With DFT (r2SCAN), we obtain for Cl at the fcc Cu Σ13 (320)[001] symmetric tilt boundary (one solute atom per 0.69 nm²) (remark: not checked against measurements) a surface segregation energy from a substitutional site in bulk Cu, solute left at its as-cleaved site (negative if bound) of -3.64 eV.